DFT results

| compound | space group | case | theory | remark | result |
|---|---|---|---|---|---|
| unmodified RuO2 (110) surface | - | ordered monolayer of the carboxylic acid C19H38O2 (R-COOH → RCOO* + H*, R = octadecyl, H* on a surface anion), 2.55 molecules/nm², 1 per cell | rev-vdW-DF2 | this kind of calculation missed its lab check; r2SCAN+rVV10's magnetism here may be an artefact; such changes were mostly too negative; without spin, though the layer may be magnetic | work function difference (coated minus uncoated) -0.99 eV |
| In2SeTe2 quintuple layer of α-In2Se3 type (Te-In-Se-In-Te from the top) | - | in a form that is polar, but stacked as AbBaC, on the polar form's lattice | DFT (PBEsol) | not checked against measurements; the gap closes away from the polar form, so it's sensitive to the k-mesh | relative energy with respect to the polar structure 16.84 meV per 5-atom cell |
| antipolar orthorhombic Pbca ZrO2 with cation fractions of 3.12% germanium and 3.12% titanium | - | stress-free, Zr30GeTiO64 SQS supercell, one configuration | DFT-LDA | not checked against measurements | calculated band gap Eg (counting any defect levels) 3.06 eV |
| Si2H6 on an a-HfO2 slab with a surface density of 6.7 F per nm² | - | molecular adsorption, coverage 0.84 nm⁻² | r²SCAN+rVV10 | not checked against measurements; one small patch, and a learned potential made the glass; the surface is metastable, as it has a lower form | adsorption energy (negative if bound) -0.68 eV |
| 1L-NbOCl2 in the NbOI2-type phase | - | -1% equibiaxial strain, relaxation seeded with a polar structure | HSE06 on r²SCAN+rVV10 geometries | not checked against measurements | in-plane polarization P_2D 99 pC/m; mean effective charge of a metal cation over its polar off-centre shift 10.0 e |
| bare (0001) surface of θ-TaN ending in an Ta layer | - | ordered monolayer of the carboxylic acid C13H26O2 (R-COOH → RCOO* + ½ H2, R = dodecyl), 3.84 molecules/nm², 2 per cell | optB88-vdW on rev-vdW-DF2 geometries | not checked against measurements; the uncoated surface has a lower, rebuilt form; a carboxylate has bent over, and binds through its carbon too | average reaction energy per adsorbate (uncoated surface and gas as reference, negative = favourable) -4.59 eV |
| trigonal Ta2N (tantalum heminitride) | P-31m | chlorine at an interstitial site (Cl_{i}), Cl in another low-energy site, 6×Ta + 1×N coordination, host N moved off the lattice sites, 2.06 Å away from the nearest ideal Ta site | PBEsol on rescaled r²SCAN geometries | not checked against measurements; the lowest interstitial has a host atom off its site, which may take a high barrier to reach | ZPE-uncorrected site energy measured from the r2SCAN-preferred chlorine site (coordination of 6 Ta and 1 N, host nitrogen displaced off the lattice sites) 0.07 eV |
| tetragonal ZrSiO4 (zirconium(IV) silicate) | I41/amd | yttrium–yttrium complex (YZr–YZr), ground-state configuration in each charge state | hybrid DFT (HSE06) | the spin is unsure; the supercell may bias an open shell's anisotropy; not checked against measurements | change in defect formation energy at -1.5% volumetric strain under hydrostatic deformation, charge state 0 378 meV; change in defect formation energy at +1.5% volumetric strain under hydrostatic deformation, charge state 0 -375 meV; E_form(ε_biax = -2%) − E_form(ε_biax = 0), (001) plane, q = 0 725 meV; E_form(ε_biax = +2%) − E_form(ε_biax = 0), (001) plane, q = 0 -639 meV; formation enthalpy change of the defect in charge state 0 with uniaxial loading along [100] to -1% strain, preferred orientation 118 meV; formation enthalpy change of the defect in charge state 0 with uniaxial loading along [100] to +1% strain, preferred orientation -211 meV |
| initially bare a-InGaZnO4 with 3.4 HF adsorbed per nm² | - | removal of one surface atom as InF3(g), 1.16 nm² slab cell | rev-vdW-DF2//r²SCAN+rVV10 | not checked against measurements; a rebuilt layer, which a real surface needn't reach; an upper bound; one patch of a glass that a learned potential made | minimum removal energy over the sites sampled, any ligands coming from the surface 5.34 eV |
| (CH3)3SiCl adsorbed on bare Nb(110) | - | molecular adsorption, coverage 0.81 nm⁻² | vdW-DF2 | at best metastable, as a reacted form is lower in r2SCAN+rVV10 | shortest Cl-Nb bond length between adsorbate and surface 2.94 Å |
| amorphous In-Ga-Zn oxide (In:Ga:Zn = 1:4:1) | - | O atom (bonded to 1 In and 2 Ga; to 1 In, 2 Ga and 1 Zn without the defect; 3.97 Å from the defect) at interstitial H (charge -1; as H on metal; nearest metals Zn at 1.6 Å, Ga at 1.8 Å, Ga at 2.4 Å, Ga at 2.8 Å and Ga at 2.9 Å) | DFT (r2SCAN) | such values missed their lab check; a learned potential made the glass; usually not the lowest form at this charge; includes a lasting rearrangement of the glass | ¹⁷O quadrupole coupling constant (C_Q) 4.95 MHz; quadrupolar asymmetry parameter ηQ 0.62 |
| reaction Hf(N(CH3)2)3(NH2)* + H* → Hf(N(CH3)2)2(NH2)* + HN(CH3)2* on Hf/N-terminated HfN(100) | - | - | rev-vdW-DF2 | this method missed its lab check; a much lower path may exist | E_act vs. separately adsorbed reactants 2.31 eV |
| amorphous mixed oxide of indium, gallium and zinc in the atomic proportions 1:1:2 | - | O atom (bonded to 1 In, 1 Ga and 2 Zn; 3.74 Å from the defect) at an O vacancy (charge +2; the missing O was bonded to 1 Ga and 3 Zn; nearest metals Zn at 1.7 Å, Zn at 2.4 Å, Ga at 2.4 Å, Zn at 3.0 Å and Ga at 3.3 Å) | DFT (r2SCAN) | not checked against measurements; a learned potential made the glass; includes a lasting rearrangement of the glass; without the cell's charged background, about 0.2 eV higher per unit of positive charge; with the core hole its sign may differ | initial-state contribution to the O 1s binding energy shift from the average over O atoms in the defect-free film 0.29 eV; O 1s binding energy shift in the initial-state approximation, relative to the same atom without the defect 0.21 eV |
| amorphous SiO2 with a free OH density of 1.4 nm⁻² | - | etch step (*O)SiF3 + HF(g) + HF(g) → *OH + HF(g) + SiF4(g) (HF breaking the last Si-O back bond, with a second HF as the proton's relay; once the site has reacted with 2 HF), initial coordination shell of the reacting Si: 3 F at 1.56, 1.57 and 1.58 Å plus 1 O at 1.59 Å, scissile bond 1.59 Å, supercell area 1.45 nm² | HSE06-D3(BJ)//r²SCAN+rVV10 | r2SCAN+rVV10 missed its lab check on barriers; a lower path may exist; one patch of a glass that a learned potential made; one site of one small amorphous model; the barrier may be largely the molecule's release from another site; the surface is metastable, as it has a lower form | E(TS) − E(adsorbed reactants) 1.46 eV; transition-state energy relative to the separated reactants 0.31 eV; reverse barrier from the adsorbed products 1.19 eV |
| cubic cadmium(II) telluride | - | hydrogen–hydrogen complex (H_{i}–H_{i}), in the q = 0 charge state | DFT (r2SCAN) | - | average Bader charge of 4 Cd atoms 2.9 Å from the defect center 0.61 e; average Bader charge of 6 Te atoms 3.3 Å from the defect center -0.59 e; average Bader charge of 7 Cd atoms 5.4 Å from the defect center 0.60 e; Te Bader charge (one atom, 5.7 Å from the defect center) -0.59 e |
| amorphous mixed oxide of indium, gallium and zinc in the atomic proportions 3:2:1 | - | O atom (bonded to 2 In, 1 Ga and 1 Zn at 1.91 to 2.40 Å), sample 3, generated by quenching, no defect introduced | LAK on r²SCAN geometries | such values missed their lab check; a learned potential made the glass | ¹⁷O quadrupole coupling constant (C_Q) 4.12 MHz |
| freestanding (001)-oriented monoclinic Hf0.5Zr0.5O2 (P21/c) thin film with a thickness of 6 cation layers | - | Hf and Zr in alternate planes, 2×1 cell, bare, doped with 1 Ge for Hf per 53 Å² cell, dopants in the second cation layer at the face with the lower vacuum level before doping | one-shot HSE06 on r²SCAN+rVV10 orbitals and geometries | not checked against measurements; the k-mesh can miss a band edge | IE at the face with the higher vacuum level in the undoped film 8.51 eV; ionisation potential at the surface with the lower vacuum level before doping 8.14 eV; EA on the side with the higher vacuum level before dopant incorporation 3.29 eV; electron affinity on the side that had the lower vacuum level in the undoped film 2.93 eV; calculated band gap Eg (counting any surface states) 5.21 eV |
| isolated Au adatom at the B-type step (triangular microfacet) on Rh(111) | - | - | transition-state theory on RPBE with PBEsol's prefactor | the same calculation in r2SCAN+rVV10 missed its lab check on barriers; the prefactor is assumed, and may be tenfold off | step-edge exchange rate per path for adatom descent at 25 °C 0.072 s⁻¹; step-edge exchange rate per path for adatom descent at 100 °C 33 s⁻¹; step-edge exchange rate per path for adatom descent at 250 °C 34000 s⁻¹; step-edge exchange rate per path for adatom descent at 400 °C 1.6e+06 s⁻¹ |
| initially bare Ru(10-10), after adsorbing 17.4 Br per nm² | - | 0.92 nm² cell | RPBE//r²SCAN+rVV10 | a lower structure may exist; a rebuilt layer, which a real surface needn't reach; its electronic state is in doubt; r2SCAN+rVV10 missed its lab check on level shifts; r2SCAN+rVV10's magnetism here may be an artefact | WF 6.00 eV; ΔΦ relative to the unmodified surface 1.44 eV |
| wurtzite AlN with Zn on 12.5% of the cation sites and W on 4.17% of the cation sites | - | stress-free, one quasi-random Al40Zn6W2N48 cell, uniform polarization reversal through the layered hexagonal structure | r²SCAN+rVV10 | - | saddle-point volume per cation site 20.15 Å3; transition-state c/a ratio 1.280; calculated band gap Eg (at the transition state) 0.41 eV |
| β-trisilicon tetranitride | P63/m | hafnium–phosphorus complex (HfSi–PSi), in the q = -3 charge state | DFT (r2SCAN) | - | N Bader charge (one atom, 4.0 Å from the defect center) -2.30 e; Si Bader charge (one atom, 4.7 Å from the defect center) 3.08 e |
| the reaction SiHCl3* → SiHCl2* + Cl* on Si-terminated CoSi2(111) precovered with 5.4 Co per nm² | - | 1.12 nm² cell | optB88-vdW//rev-vdW-DF2 | the same calculation in rev-vdW-DF2 missed its lab check on clean surfaces' barriers; the program warned about an electronic state; DFT didn't follow the whole path; it binds differently on the clean surface | TS energy shift, covered minus clean surface, gas-referenced -1.34 eV |
| pristine (101) facet of anatase TiO2 | - | Cl atom (bonded to Al, and to Ti of the surface; one of 2 alike) of intact adsorbed AlCl3, adsorption density 0.86 nm⁻² | r²SCAN ΔSCF on r²SCAN+rVV10 geometries | its lab check passed, but had no case like this | binding energy Eb of the chlorine 2p3/2 level with respect to the vacuum level of the surface without adsorbates (calibrated to one measured line) 204.48 eV |
| the reaction Ir(MeCp)(chd)* → Ir(cyclo[CH2CHCHCHCHCH])(MeCp)* + H* on Ir(211) precovered with 5.5 H per nm² | - | 1.82 nm² cell, chd: 1,3-cyclohexadiene | harmonic transition-state theory on rev-vdW-DF2 | this method missed its lab check on clean surfaces' barriers; may be too fast, as any rise to the separated fragments isn't counted | base-10 logarithm of the reaction probability per incident gas molecule at 300 °C, if not blocked by the layer 0.0 |
| gas-phase dissociative ionization e⁻ + CrO2(OiPr)2 → CrO2(OiPr) + OiPr⁺ (rearranged) + 2 e⁻ | - | - | ωB97M-V//ωB97X-D3(BJ) | not checked against measurements; the double hybrid and the other functionals disagree | thermochemical threshold Eth(0 K) 8.47 eV |
| gaseous Pt(MeCp)(NH2)3 | - | - | r²SCAN-D4//ωB97X-D3(BJ) | a ground state's spin is unsure | ΔEST (triplet minus singlet) -9.0 kJ/mol |
| amorphous indium gallium oxide with an atomic In:Ga ratio of 1:2 | - | Ga atom (bonded to 4 O at 1.82 to 1.86 Å), sample 5, generated by quenching, no defect introduced | r²SCAN with semicore states | such values missed their lab check; a learned potential made the glass | C_Q(⁷¹Ga) -16.3 MHz |
| splitting of surface-bound NbBr5 into adsorbed NbBr4 and one bromine adatom on the silicon-terminated (10-12) face of NbSi2 precovered with 7.8 chlorine atoms per square nanometer | - | slab cell with a surface area of 1.53 nm² | harmonic transition-state theory on RPBE//rev-vdW-DF2 | the surface itself rearranges; an adsorbed state may be short-lived; the layer has a lower arrangement that the search missed; the layer rearranges into a higher form than its reference, and a lower one may exist; may be too fast, as any rise to the separated fragments isn't counted; the reactant is unbound in this method, so this means little | base-10 logarithm of the forward reaction rate constant in s⁻¹ at 200 °C -3.4; base-10 logarithm of the forward reaction rate constant in s⁻¹ at 300 °C -0.6; base-10 logarithm of the forward reaction rate constant in s⁻¹ at 400 °C 1.4 |
| polar orthorhombic HfO2 (space group 29) with cation-site Y at 12.5% and compensating O vacancies on 3.12% of the O sublattice | - | ε = -2% (biaxial), (001) film, Hf28Y4O62 SQS supercell, uniform P reversal, oxygen moving across the cation planes via a Pbcm structure | DFT (r2SCAN) | not checked against measurements | ferroelectric switching barrier 200.7 meV per formula unit; total energy change on polarization reversal with the dopant configuration frozen 23.5 meV per formula unit; half the switched polarization along c 71.3 μC/cm² |
| GaSe monolayer on a polar single-layer CuBiP2Se6 substrate | - | √3×√3 GaSe on the Cu-free side of the 1×1 polar layer, rotated 30°, polar layer strained to match and polarized away from the interface | r²SCAN+rVV10 | not checked against measurements | ΔEC (GaSe − polar layer) 0.715 eV; conduction band minimum of GaSe relative to the vacuum level below the polar layer -3.178 eV |
| acid dissociation [As(C6H4O2)(OH)] ⇌ [AsO(C6H4O2)]⁻ + H⁺ in water | - | ligand, in any protonation state: catecholate | PBE0-D3(BJ)/SMD//B3LYP-D4 with no outer waters and a literature proton hydration energy | the same calculation in ωB97M-V/SMD missed its lab check; the method's mean absolute error on like measurements is 4.1 log units | acidity constant pK_a at 25 °C 12.0 |
| interstitial H near the interface of HfO2/SiO2 on Si(001) | - | 2.8 Å into the amorphous SiO2 from interface 3, the second interface of SiO2 with HfO2, bonded to 1 O at charge +1, bonded to 1 Si at charge -1, Fermi level at the VBM of Si, against H2 molecules | DFT (r2SCAN) | one site in one model; its depth differs with its charge; not checked against measurements | ΔEf, charge state -1 1.23 eV |